Relaxed structures from a DFT study of randomly placed Cl atoms on Si sites in TiSi2 (Fddd); 6.2 per 100 lattice sites, or 9% of the Si sites

They can include metastable forms, forms that only their symmetry keeps from distorting, and reference structures, such as a clean host or a free molecule. Many lattices were held, and may come from another functional. Learned potentials proposed many of the starting structures, and made any amorphous part.

A periodic cell (13 Cl, 127 Si and 70 Ti atoms), relaxed in PBEsol with the lattice free:
210
Lattice="-4.7868 -12.3049 4.3234 4.7293 4.1004 12.9017 -11.9249 8.1932 4.3411" pbc="T T T"
Si -1.16 -0.665 2.095
Si -3.6 0.717 2.13
Si -1.184 -3.4 2.173
Ti -3.589 -2.049 2.156
Si -2.231 -1.387 4.121
Si -4.662 2.79 4.123
Si -2.427 1.351 4.226
Si -4.781 -10.991 4.293
Si -2.394 -6.881 4.267
Si -4.748 -5.443 4.304
Ti -7.229 -4.095 4.313
Ti -2.384 -4.091 4.305
Si -4.749 -2.826 4.296
Si -7.014 -1.264 4.284
Ti -4.731 0.005 4.346
Ti -0.005 0.024 4.277
Si -7.156 1.329 4.289
Si -9.542 2.762 4.341
Si -9.605 5.466 4.271
Ti -4.758 -8.211 4.366
Ti -7.116 4.077 4.364
Ti -10.686 -2.081 6.347
Si -1.275 0.803 6.277
Si -8.555 4.826 6.315
Si -8.338 -8.884 6.406
Ti -8.403 -6.11 6.428
Si -5.95 -4.826 6.43
Ti -5.907 -2.053 6.44
Ti -1.263 -2.021 6.444
Cl -3.545 -0.865 6.378
Si -13.123 -0.702 6.449
Si -8.288 -0.701 6.404
Si -10.744 0.675 6.396
Si -6.017 0.67 6.441
Ti -3.642 2.156 6.439
Ti -5.916 -10.205 6.466
Cl -3.688 -8.902 6.487
Si -10.763 -7.48 6.525
Si -6.094 -7.389 6.492
Ti -3.609 -6.245 6.463
Si -1.212 -4.817 6.455
Si -3.581 -3.554 6.451
Ti -13.11 2.036 6.492
Ti -8.281 2.118 6.457
Ti 1.174 2.067 6.549
Si -10.753 3.343 6.515
Cl -5.987 3.326 6.514
Si -1.273 3.46 6.52
Si -3.542 4.95 6.487
Ti -10.736 6.133 6.504
Ti -5.979 6.276 6.515
Si -8.453 7.404 6.545
Si -10.872 -4.81 6.71
Si -8.197 -3.383 6.673
Si -12.015 -2.804 8.367
Si -9.416 -1.34 8.439
Si -14.23 -1.342 8.509
Ti -2.386 0.016 8.539
Si -9.617 1.274 8.46
Ti -7.2 -8.194 8.64
Ti -2.442 -8.23 8.616
Si -4.83 -6.861 8.636
Si -7.152 -5.419 8.572
Si -2.42 -5.437 8.605
Ti -4.785 -4.084 8.605
Si -2.419 -2.822 8.616
Si -0.055 -1.466 8.6
Ti -11.921 -0.045 8.599
Ti -7.15 -0.031 8.566
Si -4.762 1.266 8.6
Cl -0.03 1.294 8.629
Si -2.505 2.856 8.609
Ti -4.82 4.138 8.597
Ti -0.03 4.084 8.645
Cl -7.07 5.379 8.629
Si -9.569 -6.835 8.667
Si -12.028 -5.488 8.711
Ti -14.311 -4.068 8.66
Ti -9.559 -4.021 8.719
Si -7.086 -2.733 8.68
Si -4.811 -1.357 8.664
Si -11.943 2.746 8.659
Ti -9.517 4.098 8.655
Si -11.91 5.396 8.66
Si -2.365 5.466 8.656
Si -9.639 6.923 8.707
Si -4.954 -9.575 8.827
Si 2.333 2.861 8.804
Si -7.424 2.504 8.86
Cl -10.954 -0.847 10.614
Si -5.884 -0.737 10.641
Si -8.199 -4.782 10.74
Ti -13.026 -2.124 10.744
Si -1.214 -0.742 10.738
Ti -1.211 2.043 10.713
Si -3.711 -7.404 10.781
Ti -1.255 -6.202 10.756
Ti -5.991 -6.131 10.778
Si -3.603 -4.813 10.77
Cl -10.777 -3.551 10.752
Si -15.522 -3.484 10.794
Si -5.931 -3.354 10.795
Si -1.224 -3.377 10.754
Ti -3.606 -2.057 10.763
Ti -8.365 -2.026 10.769
Ti 1.14 -2.039 10.757
Si -3.56 0.711 10.764
Si -13.163 0.849 10.801
Ti -10.734 1.95 10.804
Ti -5.934 1.979 10.782
Si -3.553 3.328 10.763
Si 1.133 3.41 10.833
Si -10.766 4.781 10.794
Si -1.216 4.833 10.782
Ti -8.324 6.129 10.772
Ti -3.666 6.172 10.782
Cl -5.992 7.293 10.807
Si -10.8 7.437 10.818
Si -8.468 8.838 10.811
Si -8.398 3.417 10.857
Si 1.287 0.672 10.967
Si -5.777 4.55 10.969
Cl -8.611 0.465 11.061
Si -9.336 -5.309 12.807
Si -2.359 -1.358 12.839
Si -2.448 -6.846 12.946
Si -4.81 -5.406 12.938
Si -0.072 -5.42 12.909
Ti -2.412 -4.091 12.92
Si -0.039 -2.77 12.912
Ti -4.866 -0.002 12.888
Ti -0.051 0.001 12.941
Si -2.395 1.337 12.929
Si -4.749 2.789 12.925
Si -0.044 2.763 12.919
Ti -11.961 4.073 12.94
Ti -2.416 4.114 12.925
Ti 2.349 4.118 12.91
Si -9.609 5.4 12.932
Si -0.037 5.465 12.906
Si -2.42 6.87 12.906
Ti -4.852 8.17 12.893
Ti -7.159 -3.955 12.956
Si -14.35 -2.795 12.953
Si -4.683 -2.818 12.962
Si -11.942 -1.412 12.974
Cl -7.092 -1.326 13.019
Si -11.956 1.261 12.96
Si 2.386 1.378 12.99
Si -7.101 1.552 13.014
Si -9.614 2.784 12.975
Ti -7.201 4.133 12.954
Si -4.767 5.428 13.017
Ti -9.649 8.248 12.985
Si -7.237 9.467 12.988
Ti -11.936 -4.111 13.053
Si -9.596 -2.787 13.132
Ti -9.635 -0.059 13.128
Si -7.356 6.828 13.107
Si -3.466 -0.69 14.859
Si -6.096 0.749 14.991
Si -6.018 3.371 15.047
Si -1.2 3.407 15.046
Ti -1.239 6.155 15.035
Si -1.26 -7.471 15.084
Ti -3.631 -6.153 15.085
Si -6.009 -4.806 15.088
Si -1.23 -4.82 15.076
Si -3.571 -3.402 15.08
Si 1.132 -3.39 15.05
Ti -6.015 -1.999 15.129
Ti -1.233 -2.031 15.062
Si 1.156 -0.714 15.065
Si -1.217 0.743 15.092
Ti -8.41 2.018 15.093
Ti -3.625 2.034 15.119
Si -10.809 3.403 15.107
Si -8.408 4.811 15.096
Si -3.602 4.804 15.096
Ti -6.008 6.151 15.111
Si -3.62 7.475 15.083
Si -6.016 8.895 15.083
Si -8.358 -3.302 15.15
Ti -10.849 -1.975 15.222
Cl -13.18 -0.748 15.155
Si -10.763 0.814 15.165
Si -8.421 7.48 15.162
Ti -8.378 10.227 15.157
Si -8.513 -0.671 15.356
Si -2.419 -5.446 17.215
Ti -4.83 -4.004 17.22
Si -2.343 -2.821 17.206
Cl -4.83 -1.375 17.221
Si -9.599 1.371 17.247
Cl -4.762 1.371 17.224
Si -7.295 2.832 17.213
Ti -4.806 4.009 17.19
Ti -9.601 4.103 17.239
Si -7.213 5.449 17.22
Si -7.297 -2.836 17.297
Ti -12.013 -0.017 17.253
Ti -7.085 0.003 17.28
Si -9.602 6.855 17.274
Ti -7.193 8.189 17.259
Si -7.183 10.964 17.259
Si -9.656 -1.378 17.357
Si -8.478 0.665 19.305
Ti -8.399 -2.05 19.426
Si -10.815 -0.715 19.433
Ti -10.793 2.04 19.376

A periodic cell (13 Cl, 127 Si and 70 Ti atoms), relaxed in PBEsol with the lattice free:
210
Lattice="-11.8878 -4.0985 -0.0166 2.3986 -12.3226 8.6099 -2.3656 8.2139 12.9036" pbc="T T T"
Ti -3.598 -2.028 2.025
Ti -10.684 -6.139 2.113
Si -8.304 -4.82 2.148
Si -5.984 -3.411 2.051
Ti -8.322 -2.052 2.131
Si -1.158 -0.687 2.074
Si -10.632 -3.415 2.196
Si -1.149 -3.445 2.208
Si -6.098 -0.687 2.263
Si -4.885 -2.702 4.079
Si -2.345 -1.343 4.13
Si -0.011 -2.706 4.23
Ti -4.78 -0.003 4.236
Ti -9.429 -8.259 4.303
Cl -2.352 -6.975 4.278
Si -7.131 -6.738 4.333
Si -9.483 -5.439 4.282
Si 0.098 -5.366 4.306
Si -4.799 -5.317 4.282
Ti -11.884 -4.11 4.256
Ti -7.12 -4.07 4.282
Ti -2.407 -4.063 4.345
Si -9.51 -2.759 4.305
Si -11.893 -1.32 4.271
Si -7.193 -1.325 4.32
Si -2.386 1.329 4.32
Si -10.84 -7.535 6.242
Si -3.355 -0.516 6.162
Si -6.08 0.733 6.24
Si -3.445 -8.944 6.303
Ti -1.251 -2.094 6.349
Ti -3.512 -6.221 6.384
Si -6.003 -4.884 6.441
Si -10.692 -4.834 6.373
Si -8.346 -3.417 6.429
Cl -3.516 -3.263 6.374
Ti -10.698 -2.019 6.44
Ti -5.905 -2.041 6.428
Si -1.11 0.722 6.439
Si -1.271 3.31 6.435
Si -8.335 -11.593 6.487
Ti -10.683 -10.233 6.472
Ti -5.917 -10.242 6.505
Si 1.23 -8.812 6.454
Si -5.917 -7.448 6.453
Ti -8.337 -6.202 6.514
Si -1.134 -4.955 6.457
Si -8.267 -0.807 6.472
Cl -10.715 0.77 6.454
Ti -3.603 2.045 6.51
Si -1.072 -7.518 6.636
Si -8.439 -8.927 6.672
Si -11.949 -5.302 8.416
Cl -4.614 -1.503 8.434
Cl -2.31 -13.647 8.533
Ti 0.003 -12.351 8.53
Ti -4.697 -4.004 8.517
Ti -11.849 0.016 8.526
Ti -2.443 -0.039 8.496
Si -7.097 -13.649 8.587
Ti -9.492 -12.351 8.612
Ti -4.717 -12.367 8.582
Si -7.179 -11.06 8.61
Si -2.267 -10.935 8.596
Si 0.022 -9.505 8.622
Cl -4.759 -9.417 8.61
Ti -2.426 -8.241 8.622
Cl -9.579 -6.849 8.626
Si -4.711 -6.728 8.584
Si -7.038 -5.368 8.615
Si -2.359 -5.413 8.603
Ti -9.51 -4.181 8.591
Ti 0.08 -4.078 8.605
Si -11.859 -2.789 8.593
Si -7.205 -2.819 8.555
Si -9.496 -1.321 8.608
Ti -7.036 0.014 8.573
Cl -4.774 1.252 8.575
Si -2.266 2.811 8.615
Si -7.17 2.912 8.596
Si -9.532 -9.681 8.68
Ti -7.073 -8.212 8.661
Si 0.029 -6.851 8.665
Ti -4.771 4.139 8.662
Si -9.332 -15.046 8.791
Si -2.075 -2.721 8.773
Si -9.354 1.389 8.764
Si -5.971 -11.592 10.74
Si -1.145 -11.584 10.74
Ti -3.588 -10.266 10.676
Si 1.165 -7.55 10.735
Ti -10.714 -6.107 10.73
Si -3.571 -4.813 10.716
Si -5.938 -3.362 10.72
Si -10.559 -3.283 10.75
Ti -8.292 -2.037 10.717
Ti -3.566 -2.032 10.744
Si -10.694 -0.709 10.743
Si -13.062 0.692 10.72
Ti -5.87 2.003 10.673
Si -3.466 3.252 10.746
Ti -3.595 6.105 10.725
Si -8.291 -13.046 10.764
Ti 1.2 -10.272 10.786
Ti -8.288 -10.239 10.764
Si -10.687 -8.957 10.797
Si -1.199 -8.941 10.751
Si -3.555 -7.434 10.778
Ti -5.93 -6.194 10.751
Ti -1.185 -6.16 10.758
Si -8.291 -4.841 10.773
Si -1.108 -3.514 10.814
Si -5.943 -0.748 10.803
Si -8.258 0.661 10.767
Ti -1.153 1.949 10.771
Ti -10.681 2.04 10.766
Si -8.38 3.326 10.769
Cl -5.905 4.942 10.759
Si -6.005 -8.935 10.94
Si -8.222 -7.518 10.928
Si -3.486 0.696 10.901
Cl -0.964 -0.702 10.97
Si -9.63 -10.947 12.747
Si -4.811 -10.933 12.841
Si -7.042 -1.351 12.767
Si -7.095 1.348 12.82
Ti -7.064 4.148 12.825
Si -9.578 5.374 12.85
Si -2.385 -9.552 12.891
Ti -4.728 -8.201 12.937
Ti -0.004 -8.225 12.907
Si -2.356 -6.898 12.906
Si -9.495 -5.418 12.924
Si -4.75 -5.432 12.88
Si -0.02 -5.444 12.938
Ti -11.845 -4.108 12.948
Ti -7.12 -4.073 12.889
Ti -2.371 -4.086 12.892
Si -9.473 -2.79 12.912
Si -4.776 -2.796 12.892
Si -11.854 -1.353 12.91
Ti -9.468 -0.009 12.914
Ti -4.735 -0.036 12.928
Si -11.886 1.306 12.872
Si -9.486 2.742 12.916
Si -4.718 2.761 12.903
Ti -11.87 4.095 12.896
Ti -2.343 4.071 12.913
Si -2.329 6.871 12.867
Ti -7.149 -12.286 12.967
Si -7.154 -9.517 12.969
Ti -9.508 -8.225 12.957
Si -7.104 -6.819 12.954
Si 0.055 -2.831 12.961
Si -2.358 1.328 12.999
Si -4.51 5.39 13.046
Si -2.474 -1.403 13.061
Si -5.943 0.813 14.909
Ti -10.641 -10.296 15.048
Si -5.958 -7.521 15.02
Ti -3.555 -6.147 15.016
Si -5.951 -4.84 15.036
Si -8.302 -3.508 15.049
Si -3.604 -3.417 14.998
Ti -5.998 -1.995 15.033
Si -13.023 -0.71 15.046
Cl -8.318 -0.675 14.975
Si -10.765 0.805 15.029
Ti -8.283 1.994 15.046
Si -5.936 3.402 15.026
Ti -5.961 -10.296 15.089
Si -3.542 -8.924 15.057
Si -8.321 -8.798 15.089
Si -10.689 -7.484 15.103
Si -1.183 -7.478 15.076
Ti -8.325 -6.153 15.084
Si -10.664 -4.836 15.088
Si -1.164 -4.812 15.054
Ti -1.157 -2.052 15.074
Ti -10.629 -2.005 15.098
Si -3.568 -0.743 15.098
Si -1.193 0.7 15.094
Ti -3.579 2.037 15.13
Si -4.858 -6.826 17.039
Si -2.481 -2.762 17.047
Si -2.328 -5.443 17.131
Si -9.476 -9.529 17.21
Ti -7.107 -8.212 17.208
Si -9.512 -6.871 17.232
Si 0.037 -6.891 17.208
Si -11.855 -5.409 17.204
Si -7.145 -5.424 17.226
Ti -4.767 -4.132 17.173
Ti -9.497 -4.034 17.236
Si -7.061 -2.853 17.215
Si -11.96 -2.849 17.201
Si -4.762 -1.479 17.167
Ti -7.106 0.007 17.182
Ti -2.41 0.001 17.242
Ti -0.012 -4.093 17.288
Cl -9.516 -1.353 17.346
Si -3.46 -4.703 19.149
Si -10.597 -9.015 19.338
Si -8.314 -7.508 19.338
Ti -3.497 -2.042 19.339
Ti -10.731 -6.207 19.372
Ti -5.872 -6.161 19.374
Si -8.306 -4.822 19.359
Si -5.902 -3.324 19.353
Cl -1.099 -3.265 19.377

A periodic cell (13 Cl, 127 Si and 70 Ti atoms), relaxed in PBEsol with the lattice free:
210
Lattice="-11.9137 -0.0012 -4.254 -2.4112 -12.3454 8.5848 -2.4183 8.2226 12.8641" pbc="T T T"
Ti -10.698 -2.107 -2.169
Si -10.789 0.721 -2.134
Si -8.562 -0.754 -1.922
Si -11.891 -2.812 -0.025
Si -4.74 -1.35 -0.012
Ti -11.933 -0.011 0.043
Ti -7.135 0.049 -0.006
Ti -2.368 -0.012 0.017
Si -9.64 1.24 0.025
Ti -9.535 -4.142 0.055
Si -7.098 -2.748 0.064
Si -9.604 -1.425 0.099
Ti -10.77 -6.139 2.147
Ti -3.562 -2.077 2.145
Si -5.914 -0.694 2.098
Ti -6.016 2.046 2.135
Si -13.128 -7.633 2.178
Cl -13.045 -4.802 2.159
Si -8.318 -4.831 2.178
Si -5.943 -3.418 2.164
Si -10.623 -3.31 2.193
Ti -13.082 -2.147 2.153
Ti -8.334 -2.071 2.173
Si -10.688 -0.666 2.165
Si -1.194 -0.739 2.167
Si -3.504 0.635 2.229
Si -13.115 0.712 2.203
Si -8.363 0.711 2.195
Ti -10.729 2.057 2.214
Si -13.125 3.392 2.183
Si -7.03 -1.343 4.132
Si -11.786 -1.369 4.179
Si -12.013 -9.494 4.347
Ti -9.551 -8.205 4.286
Si -11.879 -6.929 4.327
Si -7.177 -6.743 4.273
Si -9.541 -5.44 4.275
Si -4.75 -5.45 4.303
Ti -11.911 -4.123 4.3
Ti -7.146 -4.082 4.308
Ti -2.34 -4.136 4.314
Si -9.514 -2.832 4.338
Si -4.768 -2.774 4.268
Si -2.368 -1.372 4.288
Ti -4.788 -0.004 4.313
Si -11.965 1.337 4.326
Si -7.179 1.346 4.331
Si -2.364 1.339 4.318
Si -4.775 2.732 4.254
Ti -11.939 4.116 4.324
Ti -9.519 -0.025 4.387
Si -9.567 2.768 4.407
Cl -13.205 -3.724 6.345
Si -5.847 3.435 6.285
Si -13.275 4.835 6.283
Cl -8.437 -11.617 6.396
Ti -6.026 -10.302 6.42
Si -3.596 -8.949 6.441
Si -8.41 -8.723 6.431
Si -6.039 -7.517 6.363
Ti -8.371 -6.181 6.436
Si -10.66 -4.933 6.441
Si -5.975 -4.867 6.444
Si -8.364 -3.536 6.448
Si -3.712 -3.393 6.371
Ti -6.03 -2.04 6.404
Si -3.514 -0.698 6.395
Ti -3.594 2.057 6.433
Ti -10.738 -10.314 6.48
Si -13.09 -9.027 6.503
Si -10.772 -7.492 6.47
Ti -13.096 -6.166 6.488
Ti -3.569 -6.166 6.464
Ti -10.738 -2.049 6.472
Cl -13.122 -0.946 6.48
Cl -8.382 -0.858 6.465
Si -5.942 0.82 6.463
Si -10.774 0.874 6.458
Ti -13.132 2.166 6.463
Si -10.733 3.425 6.48
Si -8.358 4.929 6.466
Ti -10.757 6.193 6.539
Ti -8.325 2.131 6.553
Si -5.049 -6.972 8.41
Si -2.583 -2.652 8.395
Si -4.721 -1.312 8.397
Ti -11.96 -0.085 8.545
Si -2.452 5.512 8.518
Si -2.436 -10.98 8.591
Cl -9.569 -9.614 8.606
Si -4.79 -9.56 8.563
Ti -11.906 -8.271 8.632
Ti -7.237 -8.306 8.583
Ti -2.444 -8.175 8.639
Si -9.572 -6.789 8.603
Si -11.899 -5.442 8.64
Si -7.213 -5.444 8.611
Ti -4.767 -4.167 8.604
Ti -14.283 -4.125 8.583
Ti -9.558 -4.099 8.602
Si -7.187 -2.864 8.554
Ti -7.174 -0.11 8.585
Ti -2.391 -0.028 8.642
Si -9.596 1.218 8.602
Si -14.302 1.317 8.603
Si -4.735 1.262 8.589
Si -11.899 2.622 8.589
Si -2.426 2.798 8.569
Cl -7.184 2.962 8.591
Ti -14.256 4.147 8.57
Ti -9.524 4.105 8.626
Ti -4.865 4.122 8.573
Cl -12.009 5.312 8.588
Si -7.127 5.604 8.611
Cl -9.711 7.007 8.622
Si -14.318 -9.567 8.662
Cl -2.621 -5.619 8.691
Si -6.954 -11.04 8.762
Si -14.181 -6.832 8.756
Si -11.869 -2.836 8.759
Si -14.476 -1.373 8.766
Si -9.68 -1.37 8.782
Ti -3.608 -10.234 10.749
Si -6.097 -9.067 10.728
Si -8.393 -7.495 10.749
Ti -5.956 -6.253 10.727
Si -6.115 -3.533 10.673
Ti -8.308 -2.046 10.746
Ti -3.618 -2.044 10.699
Cl -5.958 -0.864 10.689
Si -13.13 0.7 10.736
Si -8.389 0.812 10.721
Si -3.579 0.882 10.736
Ti -10.729 2.062 10.743
Ti -6.018 2.136 10.651
Si -13.091 3.349 10.695
Si -3.647 3.44 10.713
Ti -8.414 6.23 10.697
Ti -3.604 6.181 10.71
Si -5.902 7.469 10.704
Si -13.126 -7.532 10.812
Cl -3.697 -7.496 10.767
Ti -10.757 -6.199 10.769
Si -8.414 -4.877 10.751
Si -13.133 -4.841 10.779
Si -10.733 -3.432 10.789
Ti -13.144 -2.068 10.79
Si -10.804 -0.697 10.799
Si -6.003 4.883 10.754
Si -10.884 -8.948 10.941
Si -8.462 3.424 10.91
Si -10.68 4.834 10.91
Si -3.944 -4.66 10.976
Si -14.212 2.726 12.706
Ti -4.781 -8.237 12.83
Ti -4.822 -0.035 12.797
Si -4.816 2.771 12.845
Ti -9.585 -8.196 12.913
Si -11.976 -6.875 12.94
Si -7.191 -6.913 12.872
Si -14.34 -5.453 12.924
Si -9.558 -5.463 12.877
Ti -11.95 -4.109 12.9
Ti -7.194 -4.102 12.875
Si -4.828 -2.853 12.867
Si -14.374 -2.75 12.88
Si -9.567 -2.778 12.887
Si -11.951 -1.354 12.921
Ti -14.33 0.011 12.899
Ti -9.546 0.01 12.867
Si -11.926 1.304 12.894
Si -7.154 1.327 12.862
Si -9.57 2.753 12.944
Ti -7.157 4.117 12.902
Si -4.782 5.444 12.862
Si -2.488 6.968 12.876
Si -4.886 -5.525 12.991
Si -7.249 -1.366 12.973
Si -10.634 -4.76 14.933
Si -13.238 -3.424 14.94
Si -8.302 -0.67 14.933
Si -5.984 -7.513 15.008
Ti -8.374 -6.173 15.025
Ti -3.598 -6.176 15.031
Si -6.023 -4.813 15.038
Si -8.341 -3.353 15.023
Si -3.602 -3.408 14.992
Ti -5.993 -2.066 15.034
Si -13.155 -0.725 15.033
Si -10.744 0.731 15.012
Si -5.982 0.724 15.012
Ti -8.35 2.03 15.031
Ti -3.615 2.033 14.964
Si -5.97 3.374 15.028
Si -3.597 4.797 14.976
Si -15.554 -4.843 15.052
Ti -15.562 -2.068 15.06
Ti -10.737 -2.056 15.071
Si -3.664 -0.698 15.054
Si -12.293 -2.574 16.962
Si -7.183 -5.441 17.148
Ti -14.347 -4.11 17.193
Ti -4.802 -4.113 17.161
Ti -9.557 -4.026 17.197
Si -7.106 -2.845 17.191
Cl -9.602 -1.376 17.209
Si -4.818 -1.333 17.176
Ti -7.223 -0.034 17.158
Si -4.804 1.308 17.152
Si -5.989 -3.395 19.328
